First-principles data

[PET-MAD-S 1.6 (machine-learned potential)] InLiY2Zn8 (space group Pmmm, #47): bulk modulus B_0 = 69 GPa
[HSE06@PBE] H6LaO6Y (space group P-6, #174), (0001) in-plane biaxial strain of -1.2%: computed electronic band gap = 5.53 eV
[DFT-LDA] MoTe2, nanosheet, uniaxial strain of +3% in the sheet plane, transverse to the shortest primitive vector: computed minimum direct band gap = 1.120 eV
[PBE+D3(BJ)] AgIO4 (space group I-42m, #121) (remark: without LO-TO splitting): highest Γ-point phonon frequency = 761 cm⁻¹
[DFT (PBEsol)] BiGaO3 (space group I4/mcm, #140), constrained to the LuGaO3 lattice (remark: doubtful): hole eff. mass (directional harmonic avg.) = 1.666 m_e
[r2SCAN meta-GGA] O4TiW (space group Pmn21, #31), at 4 GPa: distance from O to its farthest first-shell neighbor = 2.066 angstrom, volumetric strain = -1.530 %
[r2SCAN meta-GGA] Ni, NM calculation: computed electronic band gap = 0.00 eV; vs measured: Ni (Fm-3m): band gap 0 eV (a metal, no gap)
[DFT (PBE)] alpha-quartz O2Si (space group P3221, #154), (0001) in-plane biaxial strain of -0.5% (remark: doubtful: the differences between the cells may be largely numerical noise or rounding): average electron effective mass = 0.53 m_e; vs measured: O2Si (amorphous): electron mass 0.5 m_e (film, tunnelling effective mass, thermally grown thin oxide, Fowler-Nordheim tunnelling)
[PBE+D3(BJ)] Mo3ReS5Se3 (space group Pm): enthalpy of formation = -0.73 eV atom⁻¹
[GW (G0W0 from PBE)] Bi4GeTe7 (space group P-3m1, #164), (0001) in-plane biaxial strain of +3% (remark: doubtful: the step to a band edge, which was taken from another method's bands, may not hold here): computed electronic band gap = 0.45 eV; vs measured: unstrained Bi4GeTe7 (P-3m1): band gap 0.22 eV (0 K)
[DFT-LDA] HfPtSn (space group F-43m, #216): softest optical mode frequency at q = 0 (negative if unstable) = 157.1 cm⁻¹, mean electronic dielectric constant ε_∞ = 15.79, zero-frequency electronic refractive index (directional average) = 3.974, birefringence (n_e − n_o) = 0.000
[PW91] C4NbZr3 (space group R-3m, #166): D(E) averaged from about 0.2 eV below to about 0.2 eV above E_F = 0.273 states/eV per atom